Calculated properties

Calculations on gaseous TaBr (name: tantalum monobromide) with G0W0@ωB97X-D3(BJ)//ωB97X-D3(BJ) (remark: not checked against measurements; a ground state's spin is unsure) yield a binding energy of occupied level 1 (counted from the highest, with levels of like energy grouped) of 7.0 eV, a binding energy of occupied level 2 (counted from the highest, with levels of like energy grouped) of 7.8 eV, a binding energy of occupied level 3 (counted from the highest, with levels of like energy grouped) of 8.2 eV, a binding energy of occupied level 4 (counted from the highest, with levels of like energy grouped) of 11.3 eV, a binding energy of occupied level 5 (counted from the highest, with levels of like energy grouped) of 12.5 eV and a binding energy of occupied level 6 (counted from the highest, with levels of like energy grouped) of 23.8 eV.
With G0W0@ωB97X-D3(BJ)//ωB97X-D3(BJ), we obtain for gaseous Ru(C2H4)(CO) (name: carbonyl(ethylene)ruthenium) (remark: not checked against measurements; a ground state's spin is unsure) a binding energy of occupied level 1 (counted from the highest, with levels of like energy grouped) of 6.9 eV, a binding energy of occupied level 2 (counted from the highest, with levels of like energy grouped) of 8.3 eV, a binding energy of occupied level 3 (counted from the highest, with levels of like energy grouped) of 8.6 eV, a binding energy of occupied level 4 (counted from the highest, with levels of like energy grouped) of 8.7 eV, a binding energy of occupied level 5 (counted from the highest, with levels of like energy grouped) of 10.4 eV and a binding energy of occupied level 6 (counted from the highest, with levels of like energy grouped) of 12.7 eV.
With G0W0@ωB97X-D3(BJ)//ωB97X-D3(BJ), we obtain for gaseous GeF2(OH) (name: difluoro(hydroxo)germanium) (remark: not checked against measurements) a binding energy of occupied level 1 (counted from the highest, with levels of like energy grouped) of 10.7 eV, a binding energy of occupied level 2 (counted from the highest, with levels of like energy grouped) of 13.1 eV, a binding energy of occupied level 3 (counted from the highest, with levels of like energy grouped) of 13.4 eV, a binding energy of occupied level 4 (counted from the highest, with levels of like energy grouped) of 13.9 eV, a binding energy of occupied level 5 (counted from the highest, with levels of like energy grouped) of 14.6 eV and a binding energy of occupied level 6 (counted from the highest, with levels of like energy grouped) of 15.0 eV.
Calculations on gaseous TiF2(NMe2) (name: (dimethylamido)difluorotitanium) with G0W0@ωB97X-D3(BJ)//ωB97X-D3(BJ) (remark: not checked against measurements) yield a binding energy of occupied level 1 (counted from the highest, with levels of like energy grouped) of 8.0 eV, a binding energy of occupied level 2 (counted from the highest, with levels of like energy grouped) of 9.3 eV, a binding energy of occupied level 3 (counted from the highest, with levels of like energy grouped) of 12.0 eV, a binding energy of occupied level 4 (counted from the highest, with levels of like energy grouped) of 13.6 eV, a binding energy of occupied level 5 (counted from the highest, with levels of like energy grouped) of 14.2 eV and a binding energy of occupied level 6 (counted from the highest, with levels of like energy grouped) of 14.4 eV.
Calculations on gaseous BMe2(OCH2CF3) (name: dimethyl(2,2,2-trifluoroethoxy)borane) with G0W0@ωB97X-D3(BJ)//ωB97X-D3(BJ) yield a binding energy of occupied level 1 (counted from the highest, with levels of like energy grouped) of 11.2 eV, a binding energy of occupied level 2 (counted from the highest, with levels of like energy grouped) of 12.1 eV, a binding energy of occupied level 3 (counted from the highest, with levels of like energy grouped) of 12.9 eV, a binding energy of occupied level 4 (counted from the highest, with levels of like energy grouped) of 13.5 eV, a binding energy of occupied level 5 (counted from the highest, with levels of like energy grouped) of 13.9 eV and a binding energy of occupied level 6 (counted from the highest, with levels of like energy grouped) of 14.0 eV.
Calculations on gaseous Ga(NH2)2 (name: diamidogallium) with G0W0@ωB97X-D3(BJ)//ωB97X-D3(BJ) (remark: not checked against measurements) yield a binding energy of occupied level 1 (counted from the highest, with levels of like energy grouped) of 7.9 eV, a binding energy of occupied level 2 (counted from the highest, with levels of like energy grouped) of 9.5 eV, a binding energy of occupied level 3 (counted from the highest, with levels of like energy grouped) of 9.8 eV, a binding energy of occupied level 4 (counted from the highest, with levels of like energy grouped) of 10.0 eV, a binding energy of occupied level 5 (counted from the highest, with levels of like energy grouped) of 10.2 eV and a binding energy of occupied level 6 (counted from the highest, with levels of like energy grouped) of 12.5 eV.
Calculations on gaseous Ta(iPr)F4 (name: tetrafluoro(isopropyl)tantalum) with G0W0@ωB97X-D3(BJ)//ωB97X-D3(BJ) (remark: not checked against measurements) yield a binding energy of occupied level 1 (counted from the highest, with levels of like energy grouped) of 10.6 eV, a binding energy of occupied level 2 (counted from the highest, with levels of like energy grouped) of 13.0 eV, a binding energy of occupied level 3 (counted from the highest, with levels of like energy grouped) of 14.2 eV, a binding energy of occupied level 4 (counted from the highest, with levels of like energy grouped) of 14.5 eV, a binding energy of occupied level 5 (counted from the highest, with levels of like energy grouped) of 14.8 eV and a binding energy of occupied level 6 (counted from the highest, with levels of like energy grouped) of 14.9 eV.